Calculated properties

Within DFT-LDA, Mg2GeSiO6 (space group R3) is found to have a lattice parameter a of 4.821 angstrom and a lattice constant c of 13.49 angstrom.

Within PBE+D3(BJ), Pt2SSeTe2 (space group P3m1, #156) is found to have a formation energy per atom of -0.34 eV atom⁻¹.

RbO$_3$Cl (space group #160) was studied in HSE06@PBE, where its computed E$_g$^dir equals 6.993 eV.

The (11-20) surface plane of PtSeTe (space group #156) (d$_{slab}$ = 3.9 Å) was studied in DFT (r2SCAN) (remark: doubtful: it includes the strain energy of another functional's geometry), where its surface energy γ equals 0.60 J/m².

Within WC, the (0 0 1) surface plane of ferrite (iron) (d$_{slab}$ = 14.2 Å) is found to have a density of states N(E) averaged over approximately E$_F$ ± 0.2 eV of 1.191 states/eV per atom, a degree of spin polarisation around E$_F$ of 4.48 % and a largest single-site spin moment (m$_{max}$) of 2.873 μB.

A 2D form of 2H-tungsten telluride (space group #194) (number of layers: 1) was studied in DFT-LDA, where its ionization energy equals 4.91 eV.

A 2D form of hafnium titanium sulfide Hf$_2$TiS$_6$ (space group #12) (number of layers: 1) was studied in rev-vdW-DF2, where its cleavage energy equals 0.34 J/m².

the indium gallium antimonide InGaSb$_2$ (space group #160) was studied in DFT (r2SCAN), where its density of states N(E) averaged over approximately E$_F$ ± 0.4 eV equals 0.039 states/eV per atom.